dissociation of adsorbed HCO into adsorbed CO and H on Ir(100) by rev-vdW-DF2 (remark: this method missed its lab check; the saddle is mainly another motion than the bond's breaking) -> reaction barrier measured from the adsorbed reactant 0.71 eV
reaction MoH2Cp2* → MoHCp2* + H* on Mo(110) precovered with 10.3 CO per nm², surface cell area 1.75 nm² by RPBE//rev-vdW-DF2 (remark: an adsorbate's ring lies on the surface, and has nearly left its metal; an adsorbed state may be short-lived; the reactant is unbound in this method, so this means little) -> reaction barrier measured from the adsorbed reactant 0.59 eV
elementary step HCOOH(ad) → CHOH(ad) + O(ad) on acac-modified Rh(111) (ligand density 1.9 nm⁻²), 1.57 nm² cell, acac: acetylacetonate by RPBE//rev-vdW-DF2 (remark: the barrier may be too high, as the path starts above the reactants' lowest state) -> reaction barrier measured from the adsorbed reactant 1.43 eV, reverse activation energy relative to the separately adsorbed products 0.85 eV, ETS − E(gas-phase reactant) 1.50 eV